Compound & Space group & Theory & Elastic-constant Debye temperature T_D [K] \\
\hline
IrCu & P-6m2 & PBEsol & 349.2 \\